Q: What does harmonic transition-state theory on r2SCAN+rVV10//rev-vdW-DF2 give for the decomposition of adsorbed AlH(N(CH₃)₂) to adsorbed Al(N(CH₃)₂) and an adsorbed hydrogen atom on the Al/Sc-terminated (111) surface of Al₃Sc (remark: the same calculation in rev-vdW-DF2 missed its lab check on barriers)?
A: The log10(kf/s⁻¹) at 200 °C is 9.2, the log10(kf/s⁻¹) at 300 °C is 10.1, the log10(kf/s⁻¹) at 400 °C is 10.8 and the log10 of the reverse rate coefficient in s⁻¹ per surface site at 300 °C, for unit coverages of the reacting species is 8.5.

Task: estimate the DFT (r2SCAN) result for a pair made of a S-on-O substitution and the F interstitial in quartz (SiO₂) (space group No. 154) (charge -1).
Answer: q_Bader(Si) for one atom 0.3 Å from the defect center 3.19 e, q_Bader(O) for one atom 1.6 Å from the defect center -1.61 e, q_Bader(O) for one atom 1.7 Å from the defect center -1.62 e, q_Bader(O) for one atom 1.8 Å from the defect center -1.61 e, q_Bader(Si) for one atom 3.0 Å from the defect center 3.22 e and q_Bader(Si) for one atom 3.1 Å from the defect center 3.22 e

Task: estimate the r2SCAN+rVV10 result for the band of the bend of OH bonded to Ge (3 modes per cell) at the reacting site before the step O-H* + MoO2Cl2 → O-MoO2Cl* + HCl on OH/H-terminated Ge(100)-(2×1) (one of each per dimer, all OH on the same side of the dimer row) (1.3 nm² cell) (remark: not checked against measurements; this method's intensities are noisy on Si and Ge, and weak ones by twofold or more).
Answer: infrared band strength per cell for out-of-plane polarisation 130 km/mol

Q: What does ωB97M-V//ωB97X-D3(BJ) give for the electron-impact fragmentation of SnOF gas into the cation SnO⁺ and the atomic anion F⁻ (remark: not checked against measurements)?
A: The minimum energy thermochemically required for the reaction at 0 K is 9.22 eV.

Task: estimate the r2SCAN-D4//ωB97X-D3(BJ) result for gaseous W(CO)5(PH3) (name: pentacarbonyl(phosphine)tungsten) (remark: not checked against measurements; the ion is at best metastable).
Answer: EA_adiab 0.85 eV and anion vertical detachment energy 0.84 eV

Measurements on Al3Ta (phase not stated) find a work function of 3 eV (1500 K, approximate).
Q: What does RPBE//rev-vdW-DF2 give for the (103) surface of Al3Ta (space group I4/mmm) (outer planes as cut: Al/Ta/Al/Al at depths of 0.0/0.6/1.1/1.7 Å, axes: 3.8 × 3.8 × 8.6 Å) (remark: not checked against measurements)?
A: The workfunction is 4.2 eV.

Q: What does LAK with a full core hole on r2SCAN geometries give for an O atom (neighbours Ga at 1.84 Å (which has 5 O), Ga at 1.85 Å (4 O), Zn at 2.12 Å (5 O), Zn at 2.29 Å (5 O)) in amorphous In-Ga-Zn-O (In:Ga:Zn = 2:1:2) (defect-free, quenched sample 4, 1 eV broadening, energy scale calibrated to ZnO's measured peak) (remark: not checked against measurements; a learned potential made the glass)?
A: The maximum cross-section σ_max of the 1st of 2 O K-edge absorption peaks is 1.29 Mb and the peak absorption cross section at the oxygen K edge (2nd peak out of 2) is 1.00 Mb.

Task: estimate the HSE06 ΔSCF on r2SCAN+rVV10 geometries result for a Cl atom (bonded to Si of the surface; one of 2 alike) of reacted Cl2 (split into 2 × Cl (on Si)) on p(2×2) asymmetric-dimer reconstruction of clean Si(100) (coverage 0.85 per nm²) (remark: not checked against measurements; other products may be lower).
Answer: BE(Cl 2p3/2) − BE(Cl 2p3/2, Cl bonded to Cl in Cl₂ gas) -3.98 eV

Q: What does HSE06 on r2SCAN geometries give for an O atom (bonded to 2 In and 2 Zn; 2.99 Å from the defect) at an O vacancy holding one H (charge -1; as H on metal; the missing O was bonded to 3 In; nearest metals In at 2.1 Å, In at 2.1 Å, In at 2.3 Å, In at 3.5 Å and Zn at 3.5 Å) in In-Zn-O in the amorphous phase (In:Zn at. ratio 1:5) (remark: such values missed their lab check; a learned potential made the glass; it may ionize in a larger cell; metals trap two of the electrons, and in HSE06 such forms are almost never as stable as charge +1)?
A: The oxygen-17 quadrupolar coupling C_Q is 0.76 MHz.

Q: What does PBEsol + transition-state theory with r2SCAN vibrations give for Si_Y–V_Y defect complex in orthorhombic yttrium silicide (YSi) (space group No. 63) (remark: the same calculation in r2SCAN missed its lab check on diffusion in compounds; a lower path may exist)?
A: The base-10 logarithm of the a-axis defect diffusivity in cm²/s at 300 °C is -16.6.

Q: What does PBE0-D3(BJ) give for the gas-phase reaction V(OEt)4 + H2O → V(OH)(OEt)3 + EtOH (remark: not checked against measurements; the saddle lies below the separated products; the barrier from the reactants' complex may be much higher)?
A: The one-step barrier height in enthalpy at 298 K with respect to the free reactants is 13.5 kJ mol⁻¹ and the ΔS‡ (298 K, 1 bar), one step, relative to separated reactants is -175 J/(mol K).

Q: What does scalar-relativistic MP2 give for an isolated neutral Xe–Pt atom pair (lowest electronic state found, head-on collision, by centre-of-mass energy) (remark: not checked against measurements)?
A: The classical turning point at 300 eV is 1.032 angstrom, the classical turning point at 1000 eV is 0.774 angstrom and the classical turning point at 3000 eV is 0.569 angstrom.

Q: What does ωB97M-V without VV10//ωB97X-D3(BJ) give for gaseous YHCl2 (name: dichlorohydridoyttrium)?
A: The dipole moment is 0.32 D.

Task: estimate the r2SCAN+rVV10 with HSE06 band edges result for interstitial N in AlSb (space group F-43m) (remark: a lower state may be missing; spin-orbit coupling matters here, and is left out).
Answer: (0/+1) CTL above the VBM 0.17 eV, donor ionization energy (0/+1) 1.59 eV, acceptor ionization energy (-1/0) 0.83 eV, (-1/0) CTL below the CBM 0.92 eV, (-3/-1) CTL above the VBM 1.12 eV and (-3/-1) CTL below the CBM 0.64 eV

Task: estimate the r2SCAN on r2SCAN+rVV10 geometries result for a Cl atom (in Cl4Ta; bonded to Ta, and to Ti of the surface; Cl-Ta 2.43 Å, Cl-surface Ti 2.43 Å; one of 2 alike) of reacted TaCl5 (split into Cl4Ta (on Si and Ti) and Cl (on Ti)) on clean C54 TiSi₂(001) surface (coverage 0.64 per nm²) (remark: the thin slab distorts; the surface is metastable, as it has a lower form; other products may be lower).
Answer: Bader charge on Cl in the ground state -0.64 e, Bader charge of Cl with the core hole (hole charge included) -0.06 e and adsorbate Bader electron gain in the core-hole state (overstates charge transfer) 0.67

Q: What does detailed balance with unit sticking on rev-vdW-DF2 give for Al(CH₃CH(CH₂)CH₃)2(Me-amd)/RhAl(110) (Al/Rh-terminated) (Me-amd: N,N'-dimethylacetamidinate) (remark: this method missed its lab check on binding energies)?
A: The log10 of the desorption rate constant in s⁻¹ at 200 °C is 0.6, the log10 of the desorption rate constant in s⁻¹ at 300 °C is 4.3 and the log10 of the desorption rate constant in s⁻¹ at 400 °C is 6.9.